DFT results

We ran transition-state theory on rev-vdW-DF2//r2SCAN+rVV10 on the reaction [C5H7O2]* + HfCpCl3 → Cl* + [C5H7O2]Hf(C5H5)Cl2* (HfCpCl3 = trichloro(cyclopentadienyl)hafnium) at a full inhibitor layer of acetylacetone (enol) (bound by Hacac → C5H7O2* + ½ H2; 2.7 per nm²) on W(110) (clean surface) (1.48 nm² supercell, gas pressure 10 Pa) (remark: not checked against measurements; from a constrained structure, not a true saddle; with estimated vibrations) and found that its Arrhenius activation energy referenced to the adsorbed state at 250 °C is 1.94 eV, its log10 of the rate constant from the adsorbed state in s⁻¹ at 250 °C is -6.5, its decadic logarithm of the reverse reaction rate constant, k in s⁻¹, at 250 °C is 0.5 and its log₁₀ of the forward reaction rate per surface site (s⁻¹) at 250 °C, back reaction ignored is -16.7.
When the reaction [C2F3O2]* + Mo(CO)6 → [C2F3O2]Mo(CO)5* + CO at a full inhibitor layer of CF3COOH (bound by CF3COOH + OH* → C2O2F3* + H2O; 3.6 per nm²) on amorphous Al2O3 film surface with an areal OH density of 7.2/nm² (1.11 nm² supercell, gas pressure 10 Pa) is calculated with transition-state theory on HSE06-D3(BJ)//r2SCAN+rVV10 (remark: not checked against measurements; an unconfirmed saddle; one patch of a glass that a learned potential made; the slab has a lower form; with estimated vibrations), the Arrhenius activation energy referenced to the adsorbed state at 250 °C is 1.64 eV, the log10 of the rate constant from the adsorbed state in s⁻¹ at 250 °C is -3.0, the decadic logarithm of the reverse reaction rate constant, k in s⁻¹, at 250 °C is 8.7 and the log10 of the reactive uptake coefficient at 250 °C is -15.4.
When the reaction [C5H7O2]* + HfCpCl3 → Cl* + [C5H7O2]Hf(C5H5)Cl2 (HfCpCl3 = trichloro(cyclopentadienyl)hafnium) at a full inhibitor layer of acetylacetone (enol) (bound by Hacac + NH2* → C5H7O2* + NH3; 3.4 per nm²) on amorphous Si3N4 film surface with NH2 and NH site densities of 4.3 and 4.3 nm⁻², respectively (1.16 nm² supercell, gas pressure 10 Pa) is calculated with transition-state theory on r2SCAN+rVV10 (remark: not checked against measurements; from a constrained structure, not a true saddle; its edge-sharing tetrahedra may be unusually reactive; one patch of a glass that a learned potential made; the slab has a lower form; with estimated vibrations), the Arrhenius activation energy referenced to the adsorbed state at 250 °C is 4.45 eV, the log10 of the prefactor of the reaction from the adsorbed state in s⁻¹ at 250 °C is 13.1, the log10 of the rate constant from the adsorbed state in s⁻¹ at 250 °C is -29.8 and the log10 of the reactive uptake coefficient at 250 °C is -39.6.
We ran transition-state theory on HSE06-D3(BJ)//r2SCAN+rVV10 on the reaction O-H* + Ru(EtCp)2 → O-Ru(EtCp)* + EtCpH (Ru(EtCp)2 = bis(ethylcyclopentadienyl)ruthenium) at a full inhibitor layer of (diethylamino)trimethylsilane (bound by SiMe3(NEt2) + H* → SiC3H9* + C4H11N; 0.7 per nm²) on methylated amorphous SiO2 (a model of SiOCH), with 2.8 Si-CH3 and 1.4 OH per nm² (1.45 nm² cell, gas at 10 Pa) (remark: not checked against measurements; one patch of a glass that a learned potential made; the slab may have a lower form; with estimated vibrations) and found that its Arrhenius activation energy referenced to the adsorbed state at 250 °C is 2.68 eV, its log10 of the rate constant from the adsorbed state in s⁻¹ at 250 °C is -12.6, its decadic logarithm of the reverse reaction rate constant, k in s⁻¹, at 250 °C is 7.5, its Ea,des of the gaseous product at 250 °C (Arrhenius) is 1.13 eV, its common logarithm of k_des in s⁻¹ for the volatile product at 250 °C is 8.3 and its log10 of the reactive uptake coefficient at 250 °C is -23.3.